DFT results

WC predicts that Li2Ga2Se3S (C2) (remark: doubtful: it includes the strain energy of another functional's geometry) has an enthalpy of mixing ΔH_mix from the I-42d end members LiGaS2 and LiGaSe2 of 2.509 meV per atom.